Simulation summary

Task: estimate the HSE result for a missing Se atom in Mg<sub>2</sub>Cd<sub>2</sub>TeSe<sub>3</sub> (space group C2, monoclinic) (Wyckoff position 4c at (0.25, 0.24, 0.26)) (remark: further charges may be stable).
Answer: (2+/0) CTL above the VBM 1.42 eV and (2+/0) CTL below the CBM 0.96 eV